Simulation summary

formula & symmetry & case & functional & remark & ionisation energy [eV] \\
\hline
Y2LuScO6 & P21/c & (010) surface, 10.9 Å film & DFT-HSE06 & - & 6.37 \\
BaMg2As2 & I4/mmm, tetragonal & (1 0 0) surface plane, 4.3 Å thick film & DFT-PBEsol & - & 3.70 \\
KInO2 & P6_3/mmc, hexagonal & (11-20) surface plane, 8.3 Å thick film & HISS & - & 5.37 \\
Pb2SnSeTe2 & P3m1, trigonal & (11-20) surface plane, 11.1 Å thick film & DFT-HSE06 & - & 4.82 \\
Sb2Te3 & P-3m1, trigonal & 2D form, 2-layer stack & optB88-vdW & - & 5.12 \\
YClBr2 & C2/m, monoclinic & 2D form, 1L & DFT (LDA) & - & 7.89 \\
TiMn2O6 & P-31m, trigonal & (10-10) surface plane, 4.1 Å thick film & DFT-HSE06 & not the ground state & 6.55 \\
MnS2 & P6_3mc, hexagonal & 2D form, 4-layer stack & r2SCAN+rVV10 & doubtful & 6.00 \\
NaTbS2 & R-3m, rhombohedral & (11-20) surface plane, 4.0 Å thick film & DFT-HSE06 & - & 6.00 \\
Cu2FeAlO4 & P-3m1, trigonal & (11-20) surface plane, 5.6 Å thick film & DFT-r2SCAN & - & 4.86 \\
As2Se3 & P-3m1, trigonal & 2D form, 1L & MS1 & - & 5.33 \\
LaAuS2 & Pmma, orthorhombic & (0 0 1) surface plane, 5.8 Å thick film & DFT-r2SCAN & - & 4.43 \\